Q: What does r2SCAN+rVV10 give for La3SbPO (space group P21/m, #11)?
A: The La 5d PDOS at EF (states/eV/La atom) is 0.62, the La 4f PDOS at EF (states/eV/La atom) is 0.057, the Sb 5s PDOS at EF (states/eV/Sb atom) is 0.004, the Sb 5p PDOS at EF (states/eV/Sb atom) is 0.090, the P 3p PDOS at EF (states/eV/P atom) is 0.051 and the O 2p PDOS at EF (states/eV/O atom) is 0.044.

Task: estimate the r2SCAN result for ordered Hf0.5Ti0.5Nb (space group F-43m, #216).
Answer: average partial charge on hafnium by Bader partitioning 0.44 e, average partial charge on titanium by Bader partitioning 0.75 e and average partial charge on niobium by Bader partitioning -0.59 e

Q: What does r2SCAN give for Ca3K2Si3O10 (space group C2/c, #15)?
A: The volume per atom is 13.2 A^3/atom.

Task: estimate the HSE06 result for CaGa2Br4 (space group C2/m).
Answer: calculated bandgap 2.87 eV

Task: estimate the r2SCAN result for Zn6Cu3Sc (space group P21/c, #14).
Answer: calculated bandgap 0.00 eV

Q: What does r2SCAN give for IrRhSrGe2 (space group P4/nmm, #129)?
A: The volume per atom is 18.8 A^3/atom.

Task: estimate the r2SCAN result for RbNb3O12Te2 (space group Pbcm, #57).
Answer: dNN(Nb–O) 1.80 Å, dNN(Te–O) 1.87 Å and dNN(Rb–O) 2.97 Å

Task: estimate the HSE06 result for ordered Mg0.5Zn0.5S (space group P-4m2, #115).
Answer: calculated smallest direct band-gap energy Eg,dir 3.81 eV and calculated band gap in the presence of spin-orbit coupling 3.78 eV